Calculated properties

We ran PBEsol on rescaled r2SCAN geometries on a substrate-free layer, 0.87 nm thick, parallel to the (111) plane of titanium disilicide (Fddd) (with a the shortest axis and c the longest, 14 atomic layers, both faces Si-terminated and cut 0.28 Å above the next Si layer, with 4.4 H atoms/nm² adsorbed in an ordered layer on the top face) (remark: not checked against measurements; for the clean film: partly reconstructed from the ideal cut) and found that its energy of adsorption per hydrogen atom from 1/2 H<sub>2</sub>, negative when bound, neglecting zero-point vibrations is -0.37 eV.

When a free-standing 1.1 nm thick (100) film of CuAl2 (I4/mcm) (11 atomic layers, both faces Al-terminated and cut 1.09 Å above the next Al layer, with 3.5 H atoms/nm² adsorbed in an ordered layer on the top face) is calculated with RPBE on rescaled r2SCAN geometries (remark: not checked against measurements; partly reconstructed from the ideal cut), the energy of adsorption per hydrogen atom from 1/2 H<sub>2</sub>, negative when bound, neglecting zero-point vibrations is -0.18 eV.

We ran PBEsol on rescaled r2SCAN geometries on a free-standing 1.17 nm thick (10-10) film of Ru (P63/mmc) (10 atomic layers, both faces Ru-terminated and cut 0.78 Å above the next layer, with 8.7 H atoms/nm² adsorbed in an ordered layer on the top face) (remark: not checked against measurements) and found that its energy of adsorption per hydrogen atom from 1/2 H<sub>2</sub>, negative when bound, neglecting zero-point vibrations is -0.77 eV.